Computed values

- anatase TiO2 with 2 Ga for Ti and 2 interstitial H in 8 formula units, lowest arrangement found, stress-free, space group P21: r2SCAN+rVV10 (remark: not checked against measurements) computed band gap 2.53 eV